Calculated properties

Ru diffusion along the coincidence interface of Cu(111) with Si-terminated 3C-SiC(111) (13:9 coincidence cell, rotation angle 13.9°, SiC strained by -1.4% and -1.4%) was studied in r2SCAN meta-GGA (remark: this method missed its lab check; an idealized interface), where its energy of the substitutional Ru above the most stable state of Ru there equals 0.00 eV.